Simulation summary

crystal, symmetry, system, theory, result, experiment
trigonal As2O3, "P31c, #159", P = 7.5 GPa, r²SCAN, cell length a 7.268 angstrom; lattice parameter c 5.411 angstrom; volumetric mass density 5.308 g/cm3; average nearest-neighbor distance 1.800 angstrom; minimum first-shell coordination distance d_min of O 1.790 angstrom; longest O bond length in the first coordination shell 1.861 angstrom, As2O3 (amorphous) at ambient pressure: density = 3.7385 g/cm³
Mg4Cd2TeSe5, P1, +1% uniaxial strain along [001], GGA-PBEsol, cell length a 7.427 angstrom; b-axis length 7.396 angstrom; lattice parameter c 7.504 angstrom; volumetric mass density 4.187 g/cm3; average nearest-neighbor distance 2.597 angstrom; minimum first-shell coordination distance d_min of Mg 2.560 angstrom, -